* vapor-phase conversion of Nb(CH3)3Cl2 and AlCl3 into Nb(CH3)2Cl3 and Al(CH3)Cl2 by exchange of ligands: ωB97M-V//ωB97X-D3(BJ) (remark: not checked against measurements) ΔrH(298 K) -11.0 kJ mol⁻¹, reaction Gibbs free energy (T = 100 °C, p = 1 bar) -16.8 kJ mol⁻¹, reaction Gibbs free energy (T = 200 °C, p = 1 bar) -18.7 kJ mol⁻¹, reaction Gibbs free energy (T = 300 °C, p = 1 bar) -20.7 kJ mol⁻¹, reaction Gibbs free energy (T = 400 °C, p = 1 bar) -22.6 kJ mol⁻¹
* cubic AlSb (aluminum antimonide) (F-43m), hydrogen in an interstitial position, charge -1, no free-carrier scattering, 1e20 defects/cm³: HSE06 (partly with r2SCAN force constants) + T-matrix and Boltzmann transport (remark: the same calculation in r2SCAN missed its lab check on dopants that give free carriers; the defect's scattering is probably a little low; rough, as an atom is too loosely held to be harmonic) reduction in lattice thermal conductivity at 300 K 60 %, added lattice thermal resistivity Δ(1/κL) at 300 K 22 m K/kW
* the gas-phase dissociative electron attachment e⁻ + ZnEt(NEtMe) → Zn(NEtMe)⁻ + C2H5: ωB97M-V//ωB97X-D3(BJ) (remark: not checked against measurements) thermochemical reaction threshold ΔE(0 K) 1.63 eV
* gaseous TaF(OH), name: fluoro(hydroxo)tantalum: ωB97M-V//ωB97X-D3(BJ) (remark: not checked against measurements; a ground state's spin is unsure) VIE 7.64 eV, AIE 7.27 eV, EA_vert 1.11 eV, adiabatic electron affinity Eea 1.14 eV, vertical detachment energy (VDE) of the anion 1.16 eV
* cyclo[C(CH2CH3)(SiI)CHCHCHCH]* → EtCp* + SiI* on Si-terminated CoSi2(111): optB88-vdW//rev-vdW-DF2 (remark: not checked against measurements) reaction energy at infinite separation of the adsorbed species 0.02 eV
* gaseous MoBr2, name: molybdenum dibromide: ωB97M-V//ωB97X-D3(BJ) change in cation energy upon geometry optimization from the neutral structure -0.18 eV, change in anion energy upon geometry optimization from the neutral structure -0.65 eV
* elementary step CHCHCHCO* + * → CHCHCHC* + O* on Cu(111): r2SCAN+rVV10//rev-vdW-DF2 (remark: not checked against measurements) reaction energy at infinite separation of the adsorbed species 0.52 eV
* aqueous-phase reaction between HF and Si(OH)(NH2)2(N(SiH3)2) producing SiF(OH)(NH2)2 and SiH3(NHSiH3), undissociated molecules at 1 mol/L in pure water, no explicit solvent: ωB97M-V/C-PCM//B3LYP-D4 (remark: checked against only a few measurements) reaction free energy at 25 °C -81.8 kJ mol⁻¹
* decomposition of chemisorbed or physisorbed CH2NH to surface-bound CH2N and H on Hf/N-terminated HfN(100): harmonic transition-state theory on r2SCAN+rVV10//rev-vdW-DF2 (remark: the same calculation in rev-vdW-DF2 missed its lab check on barriers; the program warned about an electronic state) log10(k1/s⁻¹), forward step, T = 200 °C -2.7, log10(k1/s⁻¹), forward step, T = 300 °C 0.1, log10(k1/s⁻¹), forward step, T = 400 °C 2.1, log10 of the reverse rate constant in s⁻¹ at 300 °C, per site at unit coverages 0.9, log10 of the fraction of gas-phase collisions with the surface that lead to reaction at 300 °C 0.0
* InGaZnO4 with an amorphous structure, O atom (bonded to 2 In and 1 Ga at 1.82 to 2.16 Å), defect-free, quenched sample 2: HSE06 on r2SCAN geometries (remark: such values missed their lab check; a learned potential made the glass) nuclear quadrupole coupling constant C_Q of ¹⁷O 3.99 MHz
* atomic N adsorbed on α-cristobalite SiO2(101) with 4.9 single silanols per nm², coverage 0.61 per nm²: r2SCAN+rVV10 (remark: at best metastable, as a reacted form is lower in r2SCAN+rVV10; a bond of the surface opens) slab deformation energy 4.06 eV, interaction energy between the deformed adsorbate and the deformed surface -4.33 eV, nonlocal dispersion component of E_ads -0.11 eV, ZPE change on adsorption 0.10 eV, ω_max of the adsorbate (harmonic) 1133 cm-1
* In2O3 with an amorphous structure, H atom (neighbours In at 1.84 Å (which has 5 O), In at 2.20 Å (3 O); nearest O at 2.62 and 2.73 Å) at an O vacancy holding two H (charge 0; as two H on metals; the missing O was bonded to 4 In; nearest metals In at 2.0 Å, In at 2.1 Å, In at 2.9 Å, In at 3.2 Å and In at 3.6 Å): HSE06 on r2SCAN geometries (remark: such values missed their lab check, which had only other elements; a learned potential made the glass; the structure isn't a minimum in HSE06) nuclear quadrupole coupling constant C_Q of ²H 0.046 MHz, asymmetry parameter η of the electric field gradient tensor 0.26